An O atom (neighbours Ga at 1.93 Å (which has 6 O), Ga at 1.95 Å (5 O), In at 2.18 Å (5 O)) in amorphous InGaZnO₄ generated with a cooling rate of 270 K/ps (non-defective cell, melt-quench realization 1, spectrum broadened by 1 eV, photon energies calibrated using the experimental ZnO peak) was studied in LAK with a full core hole on r²SCAN geometries (remark: not checked against measurements; a learned potential made the glass), where its oxygen K-edge photoabsorption cross section at peak 1 of 5 equals 0.77 Mb, its maximum cross-section σ_max of O K-edge absorption peak 2 of 5 equals 0.88 Mb, its O K-edge XANES peak cross-section (peak 3 of 5) equals 0.83 Mb, its O K-edge absorption cross section at the 4th of 5 peaks equals 0.38 Mb and its O K-edge absorption cross section at the 5th of 5 peaks equals 0.37 Mb.
An O atom (neighbours In at 2.05 Å (which has 4 O), Zn at 2.10 Å (5 O), In at 2.24 Å (6 O), In at 2.29 Å (6 O)) in amorphous phase of In-Ga-Zn-O with 2:1:1 cation stoichiometry (non-defective cell, melt-quench realization 3, spectrum broadened by 1 eV, photon energies calibrated using the experimental ZnO peak) was studied in r²SCAN with a full core hole (remark: not checked against measurements; a learned potential made the glass), where its oxygen K-edge photoabsorption cross section at peak 1 of 2 equals 1.03 Mb and its maximum cross-section σ_max of O K-edge absorption peak 2 of 2 equals 0.73 Mb.
Within LAK with a full core hole on r²SCAN geometries, an O atom (neighbours Zn at 1.91 Å (which has 4 O), In at 2.02 Å (6 O), In at 2.03 Å (6 O)) in amorphous phase of In-Ga-Zn-O with 3:1:1 cation stoichiometry (non-defective cell, melt-quench realization 1, spectrum broadened by 1 eV, photon energies calibrated using the experimental ZnO peak) (remark: not checked against measurements; a learned potential made the glass) is found to have an oxygen K-edge photoabsorption cross section at peak 1 of 3 of 0.86 Mb, a maximum cross-section σ_max of O K-edge absorption peak 2 of 3 of 0.57 Mb and an O K-edge XANES peak cross-section (peak 3 of 3) of 0.45 Mb.
An O atom (neighbours Ga at 1.87 Å (which has 4 O), Ga at 1.94 Å (5 O), In at 2.23 Å (7 O), In at 2.29 Å (6 O)) in amorphous indium gallium oxide with an atomic In:Ga ratio of 1:1 (non-defective cell, melt-quench realization 4, spectrum broadened by 1 eV, photon energies calibrated using the experimental ZnO peak) was studied in LAK with a full core hole on r²SCAN geometries (remark: not checked against measurements; a learned potential made the glass), where its oxygen K-edge photoabsorption cross section at peak 1 of 3 equals 1.33 Mb, its maximum cross-section σ_max of O K-edge absorption peak 2 of 3 equals 0.80 Mb and its O K-edge XANES peak cross-section (peak 3 of 3) equals 0.43 Mb.
An O atom (neighbours Ga at 1.90 Å (which has 5 O), In at 2.01 Å (5 O), In at 2.07 Å (6 O)) in amorphous phase of In-Ga-Zn-O with 4:1:1 cation stoichiometry (non-defective cell, melt-quench realization 3, spectrum broadened by 1 eV, photon energies calibrated using the experimental ZnO peak) was studied in LAK with a full core hole on r²SCAN geometries (remark: not checked against measurements; a learned potential made the glass), where its oxygen K-edge photoabsorption cross section at peak 1 of 2 equals 1.07 Mb and its maximum cross-section σ_max of O K-edge absorption peak 2 of 2 equals 0.68 Mb.
Within r²SCAN with half a core hole, an O atom (neighbours Ga at 1.82 Å (which has 4 O), Zn at 1.93 Å (4 O), In at 2.29 Å (6 O)) in amorphous phase of In-Ga-Zn-O with 1:1:2 cation stoichiometry (non-defective cell, melt-quench realization 4, spectrum broadened by 1 eV, photon energies calibrated using the experimental ZnO peak) (remark: not checked against measurements; a learned potential made the glass) is found to have an oxygen K-edge photoabsorption cross section at peak 1 of 2 of 1.08 Mb and a maximum cross-section σ_max of O K-edge absorption peak 2 of 2 of 0.45 Mb.
An O atom (neighbours Ga at 1.85 Å (which has 4 O), Ga at 1.89 Å (4 O), Ga at 1.96 Å (5 O)) in amorphous phase of In-Ga-Zn-O with 1:3:2 cation stoichiometry (non-defective cell, melt-quench realization 4, spectrum broadened by 1 eV, photon energies calibrated using the experimental ZnO peak) was studied in LAK with a full core hole on r²SCAN geometries (remark: not checked against measurements; a learned potential made the glass), where its oxygen K-edge photoabsorption cross section at peak 1 of 2 equals 1.13 Mb and its maximum cross-section σ_max of O K-edge absorption peak 2 of 2 equals 1.13 Mb.
An O atom (neighbours Ga at 1.81 Å (which has 4 O), Zn at 2.05 Å (4 O), In at 2.14 Å (6 O)) in amorphous phase of In-Ga-Zn-O with 4:2:3 cation stoichiometry (non-defective cell, melt-quench realization 4, spectrum broadened by 1 eV, photon energies calibrated using the experimental ZnO peak) was studied in r²SCAN with a full core hole (remark: not checked against measurements; a learned potential made the glass), where its oxygen K-edge photoabsorption cross section at peak 1 of 4 equals 1.07 Mb, its maximum cross-section σ_max of O K-edge absorption peak 2 of 4 equals 0.80 Mb, its O K-edge XANES peak cross-section (peak 3 of 4) equals 0.53 Mb and its O K-edge absorption cross section at the 4th of 4 peaks equals 0.46 Mb.
An O atom (neighbours Zn at 1.98 Å (which has 4 O), In at 2.03 Å (4 O), In at 2.31 Å (7 O), In at 2.35 Å (6 O)) in amorphous In-Ga-Zn oxide (In:Ga:Zn = 5:1:6) (defect-free, quenched sample 2, 1 eV broadening, energy scale calibrated to ZnO's measured peak) was studied in r²SCAN with a full core hole (remark: not checked against measurements; a learned potential made the glass), where its oxygen K-edge photoabsorption cross section at peak 1 of 3 equals 0.84 Mb, its maximum cross-section σ_max of O K-edge absorption peak 2 of 3 equals 0.70 Mb and its O K-edge XANES peak cross-section (peak 3 of 3) equals 0.41 Mb.
Within r²SCAN with half a core hole, an O atom (neighbours Ga at 1.82 Å (which has 4 O), Zn at 1.92 Å (4 O), In at 2.19 Å (6 O)) in amorphous In-Ga-Zn oxide (In:Ga:Zn = 1:1:4) (defect-free, quenched sample 2, 1 eV broadening, energy scale calibrated to ZnO's measured peak) (remark: not checked against measurements; a learned potential made the glass) is found to have an oxygen K-edge photoabsorption cross section at peak 1 of 3 of 1.04 Mb, a maximum cross-section σ_max of O K-edge absorption peak 2 of 3 of 1.03 Mb and an O K-edge XANES peak cross-section (peak 3 of 3) of 0.95 Mb.
An O atom (neighbours In at 2.06 Å (which has 5 O), In at 2.07 Å (6 O), In at 2.12 Å (6 O)) in amorphous In₂O₃ (a-In₂O₃) (non-defective cell, melt-quench realization 4, spectrum broadened by 1 eV, photon energies calibrated using the experimental ZnO peak) was studied in r²SCAN with half a core hole (remark: not checked against measurements; a learned potential made the glass), where its oxygen K-edge photoabsorption cross section at peak 1 of 2 equals 1.01 Mb and its maximum cross-section σ_max of O K-edge absorption peak 2 of 2 equals 1.05 Mb.
An O atom (neighbours Ga at 1.86 Å (which has 4 O), Zn at 1.98 Å (4 O), In at 2.19 Å (6 O), In at 2.21 Å (5 O); 3.99 Å from the defect) at an O vacancy (charge 0; the missing O was bonded to 3 In and 1 Zn; nearest metals In at 1.7 Å, In at 1.9 Å, Zn at 2.2 Å, In at 2.7 Å and In at 3.5 Å) in amorphous phase of In-Ga-Zn-O with 5:1:3 cation stoichiometry (1 eV smearing, energy calibration from the experimental ZnO peak position) was studied in r²SCAN with half a core hole (remark: not checked against measurements; a learned potential made the glass), where its oxygen K-edge photoabsorption cross section at peak 1 of 2 equals 1.08 Mb and its maximum cross-section σ_max of O K-edge absorption peak 2 of 2 equals 0.61 Mb.
Within LAK with a full core hole on r²SCAN geometries, an O atom (neighbours In at 2.11 Å (which has 4 O), In at 2.19 Å (6 O), In at 2.27 Å (6 O), In at 2.45 Å (5 O); 2.59 Å from the defect) at an O vacancy (charge +2; the missing O was bonded to 3 In; nearest metals In at 2.3 Å, In at 2.5 Å, In at 2.6 Å, In at 2.6 Å and Ga at 3.5 Å) in amorphous indium gallium oxide with an atomic In:Ga ratio of 3:1 (1 eV smearing, energy calibration from the experimental ZnO peak position) (remark: not checked against measurements; a learned potential made the glass) is found to have an oxygen K-edge photoabsorption cross section at peak 1 of 3 of 0.94 Mb, a maximum cross-section σ_max of O K-edge absorption peak 2 of 3 of 0.67 Mb and an O K-edge XANES peak cross-section (peak 3 of 3) of 0.56 Mb.
Within r²SCAN with a full core hole, an O atom (neighbours Ga at 1.87 Å (which has 5 O), Ga at 1.89 Å (5 O), Ga at 1.89 Å (4 O); 2.71 Å from the defect) at an O vacancy (charge +2; the missing O was bonded to 3 Ga; nearest metals Ga at 1.9 Å, Ga at 2.1 Å, Ga at 2.3 Å, Ga at 3.0 Å and Ga at 3.1 Å) in amorphous Ga2O3 (1 eV broadening, energy scale calibrated to ZnO's measured peak) (remark: not checked against measurements; a learned potential made the glass; includes a lasting rearrangement of the glass) is found to have an oxygen K-edge photoabsorption cross section at peak 1 of 3 of 1.06 Mb, a maximum cross-section σ_max of O K-edge absorption peak 2 of 3 of 0.92 Mb and an O K-edge XANES peak cross-section (peak 3 of 3) of 0.70 Mb.
Within LAK with a full core hole on r²SCAN geometries, an O atom (neighbours Ga at 1.82 Å (which has 4 O), Ga at 1.96 Å (6 O), Zn at 1.97 Å (5 O)) in amorphous In-Ga-Zn oxide (In:Ga:Zn = 1:2:1) (defect-free, quenched sample 3, 1 eV broadening, energy scale calibrated to ZnO's measured peak) (remark: not checked against measurements; a learned potential made the glass) is found to have an oxygen K-edge photoabsorption cross section at peak 1 of 3 of 1.06 Mb, a maximum cross-section σ_max of O K-edge absorption peak 2 of 3 of 0.87 Mb and an O K-edge XANES peak cross-section (peak 3 of 3) of 0.50 Mb.
An O atom (neighbours Zn at 1.86 Å (which has 3 O), Ga at 1.89 Å (4 O), Zn at 1.95 Å (3 O), Zn at 2.17 Å (3 O); 2.7 Å from the defect) at an O vacancy (charge 0; the missing O was bonded to 1 Ga and 2 Zn; nearest metals Zn at 1.6 Å, Ga at 1.6 Å, Zn at 2.2 Å, Zn at 2.6 Å and Ga at 3.3 Å) in amorphous phase of In-Ga-Zn-O with 1:3:6 cation stoichiometry (1 eV smearing, energy calibration from the experimental ZnO peak position) was studied in r²SCAN with a full core hole (remark: not checked against measurements; a learned potential made the glass), where its oxygen K-edge photoabsorption cross section at peak 1 of 2 equals 1.22 Mb and its maximum cross-section σ_max of O K-edge absorption peak 2 of 2 equals 0.72 Mb.